Formula; Space group; System; Functional; Density of states within about 0.4 eV of the Fermi level [states/eV per atom]
Ti2SiGe; Pmmm, #47; In at the Si position (In_Si), substituted fraction x = 1/8; AM05; 0.655